## CaMg9Co2 in P6/mmm, -1.6% uniaxial strain along [1-100]
PBE results
volume: 22.4 Å³ per atom

## Sc2RuBiO6 in R3, -1.5% biaxial strain in the (0001) plane
PBE results
density of states within about 0.2 eV of the Fermi energy: 0.476 states/eV per atom
degree of spin polarisation around E_F: -98.24 %
maximum local spin moment: 0.596 Bohr magnetons
strain energy: 3.996 meV/atom
mean in-plane normal stress in the tension-positive convention: -3.270 GPa